Simulation summary

amorphous phase of InGaZnO4 (3 K/ps quench), In atom (bonded to 5 O; to 6 O without the defect; 2.61 Å from the defect) at an O vacancy holding one H (charge +1; as H on metal; the missing O was bonded to 1 In, 1 Ga and 2 Zn; nearest metals Ga at 1.9 Å, Zn at 2.1 Å, Zn at 2.5 Å, In at 2.6 Å and Ga at 3.5 Å) / LAK on r²SCAN geometries (remark: such values missed their lab check, which had only other elements; a learned potential made the glass) / ¹¹⁵In NQCC (C_Q): -442 MHz
gaseous TaF3Cl2, name: dichlorotrifluorotantalum / ωB97X-D3(BJ) / smallest ∠(F–Ta–F): 88 deg / θ_max(F–Ta–F): 175 deg
O at an interstitial site in amorphous In-Ga-Zn oxide (In:Ga:Zn = 1:4:1 at. ratio) / HISS (remark: a learned potential made the glass; not checked against measurements, and a related check on crystals missed) / standard deviation among sites of the thermodynamic charge transition level (0/-2): 0.28 eV / σ[ε(0/-2) − E_V] over sites: 0.36 eV
cubic TaC in Fm-3m, No. 225, Al_Ta, chemical potentials bounded by the elemental phases or spontaneous vacancy formation, competing compounds not considered / optB86b-vdW on r²SCAN geometries (remark: not checked against measurements) / solution energy of Al under Ta-rich conditions, relative to bulk Al: 0.82 eV / solution energy of Al under C-rich conditions, relative to bulk Al: 0.22 eV
a-SiO2 slab with 4.1 surface OH per nm², H2O adsorbed on a full inhibitor layer of acetic acid (bound by AcOH + OH* → C2H3O2* + H2O; 3.4 per nm²), 1.45 nm² supercell / rev-vdW-DF2//r²SCAN+rVV10 (remark: r2SCAN+rVV10 missed its lab check on layers' densities and losses; one patch of a glass that a learned potential made; the slab has a lower form) / molecular adsorption energy (negative if bound): -0.56 eV
OH/H-terminated Si(100)-(2×1), one of each per dimer, with all OH groups on the same side of the dimer row, reaction O-H* + O-SiH2Cl* → (O)2SiH2* + HCl (later ligand exchange; following O-H* + SiH2Cl2 → O-SiH2Cl* + HCl; the grafted Si is bonded to one O of the surface), 1.18 nm² surface cell / ωB97M-V//r²SCAN+rVV10 with a CCSD(T) cluster correction (remark: r2SCAN+rVV10 missed its lab check on barriers) / activation energy: 1.16 eV / reverse barrier height with respect to the products in their adsorbed state: 0.96 eV
CCCC adsorbed on Si-terminated Mo3Si(110) / rev-vdW-DF2 (remark: this method missed its lab check) / formation energy with CH4(g) and H2(g) as reference states: 6.90 eV
half-Heusler MgAuSn in F-43m, No. 216 / r²SCAN + Boltzmann transport (remark: this method missed its lab check) / phonon-limited electrical resistivity at 295 K: 7.35 μΩ-cm / phonon-limited electrical resistivity at 373 K: 9.41 μΩ-cm / phonon-limited electrical resistivity at 673 K: 17.2 μΩ-cm
CH3C(CH)CH3 adsorbed on the Mo(110) surface / RPBE//rev-vdW-DF2 (remark: the same calculation in rev-vdW-DF2 missed its lab check) / formation energy with CH4(g) and H2(g) as reference states: 3.51 eV
wz-AlN:Zn,Hf with 8.33% Zn and 8.33% Hf as percentages of all cation sites, (0001) growth plane, -3% biaxial strain, one quasi-random Al40Zn4Hf4N48 simulation cell, free of domain walls / r²SCAN+rVV10 (remark: not checked against measurements) / stiffness coefficient C11: 408 GPa / stiffness coefficient C12: 183 GPa / stiffness coefficient C13: 125 GPa / stiffness coefficient C33: 402 GPa / stiffness coefficient C44: 90 GPa
interstitial O in amorphous In-Ga oxide (In:Ga = 1:5), charge -2, as an oxide ion, with O bonded to Ga at 1.87 Å, In at 2.12 Å, In at 2.18 Å / r2SCAN (remark: a learned potential made the glass) / highest local vibrational mode frequency of the defect (harmonic, frozen host): 588 1/cm / Bader charge on that O atom: -1.29 e
Ge-doped GaAs (F-43m, 6.9×10²⁰ cm⁻³, 3.12% of Ga sites substituted), without spin-orbit coupling, periodic arrangement of neutral dopant atoms, undoped bulk r2SCAN cell dimensions / HSE06 on r²SCAN geometries (remark: not checked against measurements; the sampled k-points may miss some valleys) / ε_F − ε_c for the undoped host with a jellium background at matched electron concentration: 0.732 eV
thermal ALD of Ru on Ru(0001) from RuOF4, then Si2H6, doses: 10 Pa for 2 s then 100 Pa for 10 s, with 5 s purges / a mean-field microkinetic model on r²SCAN+rVV10//rev-vdW-DF2 (worse than guessing on published processes) (remark: this model missed its lab check; some by-products' volatility is assumed; no growth of Ru, with solid SiO2 favoured; that may be false, as this functional puts deposition too far uphill; a gap in growth may be false, as a full layer can jam in the model) / net Ru loading per cycle at T = 400 °C: 0.00 atoms/nm²
a-HfO2 slab with 6.7 surface OH per nm², reaction O-H* + Hf(NMe2)4 → O-Hf(NMe2)3* + HNMe2 (Hf(NMe2)4 = tetrakis(dimethylamido)hafnium) at a full inhibitor layer of iodoethane (bound by EtI → C2H5* + I*; 1.7 per nm²), less one molecule per cell,, 1.19 nm² slab cell, gas phase at 10 Pa / transition-state theory on optB88-vdW//r²SCAN+rVV10 (remark: not checked against measurements; one patch of a glass that a learned potential made; other bonds change too; with estimated vibrations) / Arrhenius activation energy of the surface reaction starting from the adsorbed state at 250 °C: 0.43 eV / log10 of the rate constant from the adsorbed state in s⁻¹ at 250 °C: 9.0 / log10(k_rev/s⁻¹) at 250 °C: 5.5 / log10 of the reaction probability per impingement at T = 250 °C: 0.0
van der Waals stack of 5 WS2 sheets in the order AbA, BaB, AcA, BaB, AbA, stacking written from the bottom layer up, anion sites capitalized / rev-vdW-DF2 with spin-orbit coupling (remark: not checked against measurements) / valence band maximum at the Γ point with respect to the top-surface vacuum level: -5.329 eV / fraction of the VBM probability density in layer 1 from the bottom: 4 % / fraction of the VBM probability density in layer 2 from the bottom: 24 % / fraction of the VBM probability density in layer 3 from the bottom: 43 % / fraction of the VBM probability density in layer 4 from the bottom: 24 % / fraction of the VBM probability density in layer 5 from the bottom: 4 %
fluorite CaF2, V_F–H_i complex, charge 0, atom: F with 4 Ca at 2.35 to 2.36 Å, 2.7 Å from the defect / HSE06 ΔSCF on r²SCAN geometries (remark: such values missed their lab check, which had only other elements; the H fills the vacancy) / F 1s core-electron binding energy shift (ΔCEBE) relative to the pristine lattice: -0.04 eV
TiN(111) covered by a complete O layer continuing the N sublattice, with H on one third of the O atoms, reaction Mo(cht)(CO)3 → Mo(cht)(CO)2* + CO (Mo(cht)(CO)3 = tricarbonyl(cycloheptatriene)molybdenum), 0.93 nm² supercell / r²SCAN+rVV10 / d_TS(Mo–O) of the bond formed in the reaction: 2.31 angstrom / d_TS(Mo–C) of the bond cleaved in the reaction: 2.74 angstrom / lower bound on ν_imag of the transition state: 131 1/cm
intermediate INT1 of aqueous-phase Si–N bond scission by H2PO4⁻ in the Si3N4 model cluster Si(NHSiH3)2(OH)-NHSiH3, 3 further explicit waters, etchant at 1 mol/L, associative path; at this point: adduct / ωB97M-V/SMD//B3LYP-D4 / Si(central)–N(leaving) Wiberg index: 0.72 / IAO atomic charge at the Si centre: 1.74 e / net atomic charge of the leaving N from IAO population analysis: -1.16 e
gaseous Hf(MeCp)Me, name: methyl(methylcyclopentadienyl)hafnium / B2GP-PLYP-D3(BJ)//ωB97X-D3(BJ) (remark: not checked against measurements) / vertical ionization energy: 6.19 eV / adiabatic ionization energy: 5.84 eV
Bi-atom interstitial in amorphous SiCN:H film material with hydrogen concentration of 39 at.%, Fermi energy at midgap / r2SCAN (remark: not checked against measurements; the glass is a bond-switching model) / preferred charge state: 0.00 e
gas-phase reaction CH3CH(CH3)NC(CH3)NC(CH3)CH3 → CH3C(CH3)NC(CH3)NH + CH3CHCH2 / RPBE//PBE0-D3(BJ) (remark: not checked against measurements) / reaction enthalpy at 298 K: 41.3 kJ mol⁻¹
Si dangling bond (backed by two Si and one O) with added H near the interface of HfO2/SiO2 on Si(001) (model 2), 0.6 Å into the silicon from its lower (001) interface with SiO2 (interface 4) / HSE06 (remark: one site in one model; a lower structure may be missing; this method missed its lab check) / BE w.r.t. interstitial H at 6.5 Å into Si (BE > 0 if bound, E_F = E_VBM of Si): 2.05 eV / energy released on capture of an interstitial H atom from 6.5 Å inside the Si with the Fermi level midway between the VBM and CBM of Si: 2.81 eV / E_bind w.r.t. interstitial H lying 6.5 Å into the Si (ε_F = E_CBM of Si, positive if exothermic): 2.61 eV
wurtzite AlN with Lu on 16.7% of the cation sites, (0001) film at 0% biaxial strain, one quasi-random Al40Lu8N48 cell, lowest unconstrained path found for polarization reversal in 48 formula units / HSE06 on r²SCAN+rVV10 geometries / calculated VBM–CBM gap (at the transition state): 4.32 eV
tetragonal SrTiO3 in I4/mcm, Al on Ti's site, charge 0, spin 1/2, about C1 symmetry, nucleus: Sr with 12 O at 2.65 to 2.86 Å, 2.79 Å from the atom with the most spin, mean of 2 alike / r²SCAN on HSE06 geometries (remark: this charge is never the stable one; some of the distortion may be the host's own) / electric quadrupole coupling constant of strontium-87: 6.24 MHz / local spin population from Voronoi analysis: -0.002 electrons
protonolysis reaction NbCl5 + (CH3)2NNH2 → Nb(CH3N(CH3)NH)Cl4 + HCl in the gas phase / ωB97X-D3(BJ) / H-Cl bond length in the second product (bond formed by the reaction): 1.28 angstrom / Mayer bond order of the second product's new hydrogen–chlorine bond: 0.99
the gas-phase ion-pair formation e⁻ + RuH2(CO)3 → RuH2(CO)2⁻ + CO⁺ + e⁻ / B2GP-PLYP-D3(BJ)//ωB97X-D3(BJ) (remark: not checked against measurements) / 0 K thermochemical limit for the reaction: 14.16 eV
the gas-phase ion-pair formation e⁻ + AlCl(NH2) → AlCl⁺ + NH2⁻ + e⁻ / r²SCAN-D4//ωB97X-D3(BJ) (remark: not checked against measurements) / 0 K thermochemical limit for the reaction: 11.09 eV
shorted Hf0.5Zr0.5O2 FeCAP (Pca21 phase, (001) orientation) with RuAl(110) on both sides, t_FE = 6 cation layers, ordered alloy, RuAl (CsCl type) strained to match the FE, single domain, abrupt electrode/FE interfaces, P = 0 for cubic fluorite / LDA on r²SCAN+rVV10 geometries (remark: the same calculation in r2SCAN+rVV10 missed its lab check; the film is so thin that its interfaces distort its middle; includes any change in the interface's bonding) / ferroelectric modulation of the electron barrier height (polarisation away from minus towards the electrode): 0.09 eV
Se-substitutional Sb in freestanding ML 1T-PtSe2 / rev-vdW-DF2 (remark: not checked against measurements) / charge-neutral formation energy, solid Sb and solid Se references: 0.96 eV
gaseous Ir(O)H2, name: dihydridooxoiridium / ωB97M-V without VV10//ωB97X-D3(BJ) / total dipole moment: 2.22 D
gaseous GaMe(NHtBu), name: (tert-butylamido)(methyl)gallium / ωB97M-V without VV10//ωB97X-D3(BJ) (remark: not checked against measurements) / average static electronic dipole polarizability: 16.4 Å3
Ga-Zn-O in the amorphous phase (Ga:Zn at. ratio 5:1), Ga atom (bonded to 5 O; 2.67 Å from the defect) at an O vacancy holding one H (charge -1; as H on metal; the missing O was bonded to 3 Ga; nearest metals Ga at 1.5 Å, Ga at 1.7 Å, Ga at 2.1 Å, Ga at 3.2 Å and Ga at 3.4 Å) / r2SCAN (remark: such values missed their lab check; a learned potential made the glass; metals trap two of the electrons, and in HSE06 such forms are almost never as stable as charge +1) / nuclear quadrupole coupling constant C_Q of ⁷¹Ga: 13.0 MHz / electric-field-gradient (EFG) asymmetry η: 0.43